We ran LDA on a sheet of SnGeBi4Te8 and found that its calculated energy gap is 0.60 eV.
We ran rev-vdW-DF2 on PbSiSb2 [R3m] (at p = 4 GPa) and found that its relative change in volume ΔV/V0 is -20.34 %.
When MoSeTe [Pm] (-0.8% biaxial strain in the (001) plane) is calculated with rev-vdW-DF2, the cell length a is 5.862 Å, the b lattice parameter is 3.390 Å, the lattice parameter c is 13.72 Å, the D_calc is 7.367 g/cm³, the ⟨dNN⟩ is 2.600 Å and the shortest center-to-vertex distance in the Se coordination polyhedron is 2.534 Å.
When Mo7CrN8 [P3m1] is calculated with PBEsol, the atomic volume is 9.6 Å³ per atom.